DFT results

With DFT-PBEsol, we obtain for RbAu4In2 (I4/mcm) (+0.8% uniaxial strain along [001]) a computed band gap of 0.00 eV.